Within PET-MAD-S 1.6 (machine-learned potential), Rh4 Sc4 Y5 in I4/m, tetragonal is found to have a mean atomic volume of 23 A^3/atom.
C2 Ni5 Pd1 in C2, monoclinic was studied in PBEsol, where its mean atomic volume equals 10 A^3/atom.
Within r2SCAN, In3FeIr4O14 in R-3m (remark: doubtful) is found to have a mean atomic volume of 11 A^3/atom.
Within r2SCAN+D3(BJ), ordered Al0.75In0.25Se in Cm, monoclinic is found to have a mean atomic volume of 26 A^3/atom.
Within PBEsol, As2 Ca1 P4 Sr1 in P1, triclinic is found to have a mean atomic volume of 22 A^3/atom.
Within r2SCAN, B2 Li2 S1 Se3 in C2, monoclinic is found to have a mean atomic volume of 17 A^3/atom.
As1 Cu1 F1 Sr1 in P4/nmm, tetragonal was studied in PET-MAD-S 1.6 (machine-learned potential), where its mean atomic volume equals 18 A^3/atom.
Al1 La2 Pd6 in R-3m, rhombohedral was studied in PBEsol, where its mean atomic volume equals 19 A^3/atom.
Al2 Co1 Ni2 Pt1 in P4mm, tetragonal was studied in r2SCAN, where its mean atomic volume equals 12 A^3/atom.
ordered Cs1.5Na0.5S in P-4m2, tetragonal was studied in r2SCAN, where its mean atomic volume equals 41 A^3/atom.
Co3 Ni4 Pt2 in C2/m, monoclinic was studied in EAM (force field), where its mean atomic volume equals 12 A^3/atom.
Bi1 S1 Te1 in C2/m, monoclinic was studied in PET-OMAD-S (machine-learned potential), where its mean atomic volume equals 30 A^3/atom.